First-principles data

| Formula | Symmetry | Functional | Remark | Mixing enthalpy with respect to Ibam Cs$_2$CaTe$_2$ and Ibam Cs$_2$CaS$_2$ [meV per atom] |
|---|---|---|---|---|
| CaCs$_2$TeS | No. 46 | r2SCAN meta-GGA | doubtful: the cell and its end members may not have kept one structure | 10.10 |